Calculated properties

| Formula | Symmetry | Method | Result |
|---|---|---|---|
| TlPbGeCl5 | C2/c | r2SCAN+rVV10 | average partial charge on thallium by Bader partitioning 0.77 e; average partial charge on lead by Bader partitioning 1.34 e; average partial charge on germanium by Bader partitioning 1.16 e; average partial charge on chlorine by Bader partitioning -0.65 e |
| Na2Cu2PuTe4 | C2/m | r2SCAN+rVV10 | average partial charge on sodium by Bader partitioning 0.86 e; average partial charge on copper by Bader partitioning 0.20 e; average partial charge on plutonium by Bader partitioning 1.55 e; average partial charge on tellurium by Bader partitioning -0.92 e |
| γ-Li2BeSiO4 | - | r²SCAN | average partial charge on lithium by Bader partitioning 0.90 e; average partial charge on beryllium by Bader partitioning 1.77 e; average partial charge on silicon by Bader partitioning 3.31 e; average partial charge on oxygen by Bader partitioning -1.72 e |
| Ta2Cr3Si | R-3m, no. 166 | r²SCAN | average partial charge on tantalum by Bader partitioning 0.74 e; average partial charge on chromium by Bader partitioning -0.13 e; average partial charge on silicon by Bader partitioning -1.10 e |
| CuNiMnSe4 | Imma, no. 74 | r²SCAN | average partial charge on copper by Bader partitioning 0.47 e; average partial charge on nickel by Bader partitioning 0.62 e; average partial charge on manganese by Bader partitioning 1.17 e; average partial charge on selenium by Bader partitioning -0.56 e |
| Ca2TiNbO6 | P21/m, no. 11 | r2SCAN+U | average partial charge on calcium by Bader partitioning 1.60 e; average partial charge on titanium by Bader partitioning 2.09 e; average partial charge on niobium by Bader partitioning 2.81 e; average partial charge on oxygen by Bader partitioning -1.35 e |
| Sr2Bi3 | Immm | r2SCAN+rVV10 | average partial charge on strontium by Bader partitioning 1.38 e; average partial charge on bismuth by Bader partitioning -0.92 e |
| MnIr7 | Fm-3m | r²SCAN | average partial charge on manganese by Bader partitioning 1.06 e; average partial charge on iridium by Bader partitioning -0.15 e |
| Ca12Pd6Sn | Im-3, no. 204 | r²SCAN | average partial charge on calcium by Bader partitioning 1.23 e; average partial charge on palladium by Bader partitioning -1.94 e; average partial charge on tin by Bader partitioning -2.80 e |
| CuC4N10H10Cl2 | P-1, no. 2 | r2SCAN+rVV10 | average partial charge on copper by Bader partitioning 1.08 e; average partial charge on carbon by Bader partitioning 0.94 e; average partial charge on nitrogen by Bader partitioning -0.60 e; average partial charge on hydrogen by Bader partitioning 0.25 e; average partial charge on chlorine by Bader partitioning -0.65 e |
| Nb3CrMn8 | Cm, no. 8 | r²SCAN | average partial charge on niobium by Bader partitioning 0.65 e; average partial charge on chromium by Bader partitioning 0.40 e; average partial charge on manganese by Bader partitioning -0.29 e |
| HgN2I2 | C2/m, no. 12 | r2SCAN+rVV10 | average partial charge on mercury by Bader partitioning 0.54 e; average partial charge on nitrogen by Bader partitioning -0.01 e; average partial charge on iodine by Bader partitioning -0.25 e |
| CuS2 | R-3m, no. 166 | r²SCAN | average partial charge on copper by Bader partitioning 0.67 e; average partial charge on sulfur by Bader partitioning -0.34 e |
| Pr2NiO4 | P42/ncm, no. 138 | r2SCAN+U | average partial charge on praseodymium by Bader partitioning 2.16 e; average partial charge on nickel by Bader partitioning 1.26 e; average partial charge on oxygen by Bader partitioning -1.40 e |
| C14H14MnN2O5S2 | C2/c, no. 15 | r2SCAN+rVV10 | average partial charge on nitrogen by Bader partitioning -1.36 e; average partial charge on hydrogen by Bader partitioning 0.17 e; average partial charge on manganese by Bader partitioning 1.55 e; average partial charge on carbon by Bader partitioning 0.34 e; average partial charge on oxygen by Bader partitioning -1.28 e; average partial charge on sulfur by Bader partitioning 0.19 e |
| Ti4Ni3Cu | P2, no. 3 | r²SCAN | average partial charge on titanium by Bader partitioning 1.28 e; average partial charge on nickel by Bader partitioning -1.33 e; average partial charge on copper by Bader partitioning -1.12 e |
| Fe3Co5 | R-3m | r²SCAN | average partial charge on iron by Bader partitioning 0.26 e; average partial charge on cobalt by Bader partitioning -0.16 e |
| LaTiIr2Zn | I-4m2 | r²SCAN | average partial charge on lanthanum by Bader partitioning 1.56 e; average partial charge on titanium by Bader partitioning 1.40 e; average partial charge on iridium by Bader partitioning -1.57 e; average partial charge on zinc by Bader partitioning 0.17 e |
| K3UGe2O8 | P-3m1 | r2SCAN+U | average partial charge on potassium by Bader partitioning 0.86 e; average partial charge on uranium by Bader partitioning 2.90 e; average partial charge on germanium by Bader partitioning 2.41 e; average partial charge on oxygen by Bader partitioning -1.29 e |
| henmilite (Ca2Cu[B(OH)4]2(OH)4) | P-1 | r2SCAN+U | average partial charge on calcium by Bader partitioning 1.66 e; average partial charge on copper by Bader partitioning 1.17 e; average partial charge on hydrogen by Bader partitioning 0.60 e; average partial charge on boron by Bader partitioning 2.43 e; average partial charge on oxygen by Bader partitioning -1.38 e |
| LaIrGe | Pnma, no. 62 | r²SCAN | average partial charge on lanthanum by Bader partitioning 1.46 e; average partial charge on iridium by Bader partitioning -1.32 e; average partial charge on germanium by Bader partitioning -0.14 e |
| Na5InCl6 | C2/m, no. 12 | r2SCAN+rVV10 | average partial charge on sodium by Bader partitioning 0.88 e; average partial charge on indium by Bader partitioning 0.76 e; average partial charge on chlorine by Bader partitioning -0.86 e |
| La14CSb8O7 | P4bm, no. 100 | r2SCAN+rVV10 | average partial charge on lanthanum by Bader partitioning 1.78 e; average partial charge on carbon by Bader partitioning -1.86 e; average partial charge on antimony by Bader partitioning -1.67 e; average partial charge on oxygen by Bader partitioning -1.38 e |
| SrCaCu | C2/m, no. 12 | r²SCAN | average partial charge on strontium by Bader partitioning 1.11 e; average partial charge on calcium by Bader partitioning 0.73 e; average partial charge on copper by Bader partitioning -1.83 e |
| Ir2InB2 | I4/mmm, no. 139 | r²SCAN | average partial charge on iridium by Bader partitioning -0.70 e; average partial charge on indium by Bader partitioning 0.55 e; average partial charge on boron by Bader partitioning 0.43 e |
| CrAl2 | Pnma, no. 62 | r²SCAN | average partial charge on chromium by Bader partitioning -0.15 e; average partial charge on aluminum by Bader partitioning 0.08 e |
| Mg2HfRh3 | P-3m1, no. 164 | r²SCAN | average partial charge on magnesium by Bader partitioning 1.59 e; average partial charge on hafnium by Bader partitioning 1.64 e; average partial charge on rhodium by Bader partitioning -1.61 e |
| MnSn3(PO4)4 | Pm, no. 6 | r2SCAN+U | average partial charge on manganese by Bader partitioning 1.63 e; average partial charge on tin by Bader partitioning 2.33 e; average partial charge on phosphorus by Bader partitioning 3.86 e; average partial charge on oxygen by Bader partitioning -1.50 e |
| SrVGe3 | P63/mmc | r²SCAN | average partial charge on strontium by Bader partitioning 1.34 e; average partial charge on vanadium by Bader partitioning 0.89 e; average partial charge on germanium by Bader partitioning -0.74 e |
| Y2IrSn6 | Cmmm, no. 65 | r²SCAN | average partial charge on yttrium by Bader partitioning 1.56 e; average partial charge on iridium by Bader partitioning -1.35 e; average partial charge on tin by Bader partitioning -0.30 e |
| C8H16B2CaN4 | Ccce | r2SCAN+rVV10 | average partial charge on calcium by Bader partitioning 1.60 e; average partial charge on boron by Bader partitioning 1.79 e; average partial charge on carbon by Bader partitioning 0.56 e; average partial charge on nitrogen by Bader partitioning -1.34 e; average partial charge on hydrogen by Bader partitioning -0.27 e |
| Ti5Ir4Pd | P4/mmm, no. 123 | r²SCAN | average partial charge on titanium by Bader partitioning 1.49 e; average partial charge on iridium by Bader partitioning -1.56 e; average partial charge on palladium by Bader partitioning -1.19 e |